Ni3In (Pm-3m), compare: mixture; PBEsol against the same mixture relaxed again; energy in PBEsol above the mixture of its competing phases: 41 meV per atom
tetragonal Mg4PtCu (I422), compare: mixture; PBEsol against the same mixture relaxed again; energy in PBEsol above the mixture of its competing phases: 15 meV per atom
orthorhombic Sc2Ni2Pb (Cmmm), compare: mixture; PBEsol against the same mixture relaxed again; energy in PBEsol above the mixture of its competing phases: -1 meV per atom
MoZn7 (Fm-3m), compare: mixture; PBEsol against the same mixture relaxed again; energy in PBEsol above the mixture of its competing phases: 13 meV per atom
Ti3S (Cmcm), compare: mixture; PBEsol against the same mixture relaxed again; energy in PBEsol above the mixture of its competing phases: -16 meV per atom
tetragonal YNiC (P42/mmc), compare: mixture; PBEsol against the same mixture relaxed again; energy in PBEsol above the mixture of its competing phases: -14 meV per atom
X2-scandium monosilicate (C2/c), compare: mixture; PBEsol against the same mixture relaxed again; energy in PBEsol above the mixture of its competing phases: 17 meV per atom
hexagonal CaCuBi (P63/mmc), compare: mixture; PBEsol against the same mixture relaxed again; energy in PBEsol above the mixture of its competing phases: 44 meV per atom